Calculations on GaAs:P (F-43m, [P] = 1.4×10²¹ cm⁻³, 6.25% of the As sublattice) (periodic array of neutral dopants, at the undoped r2SCAN lattice) with r²SCAN (remark: not checked against measurements) yield a calculated ΔEg from dopant-induced strain only of 0.059 eV.

Calculations on GaAs (F-43m) with Pb on 1.56% of the Ga sites (3.4×10²⁰ cm⁻³) (periodic array of neutral dopants, at the undoped r2SCAN lattice) with r²SCAN (remark: not checked against measurements) yield a calculated ΔEg from dopant-induced strain only of -0.063 eV.

Calculations on InP (F-43m) at a substitutional Zr doping level of 6.1×10²⁰ cm⁻³ (In-site dopant fraction x = 3.12%) (periodic array of neutral dopants, at the undoped r2SCAN+rVV10 lattice, site symmetry -42m) with r²SCAN (remark: not checked against measurements; another form is close in energy, and other methods may prefer it) yield a calculated ΔEg from dopant-induced strain only of -0.013 eV.

With r²SCAN, we obtain for c-Si (Fd-3m) at a substitutional In doping level of 3.9×10²⁰ cm⁻³ (atomic fraction 0.781%) (periodic array of neutral dopants, at the undoped r2SCAN lattice) (remark: not checked against measurements) a calculated ΔEg from dopant-induced strain only of 0.008 eV.